DFT-PBEsol predicts that Sc5AsTe5 [C2/m] has a density of states within about 0.4 eV of the Fermi level of 0.371 states/eV per atom.

MS1 gives Hf2TiInC [P2/m] a density of states within about 0.4 eV of the Fermi level of 0.640 states/eV per atom.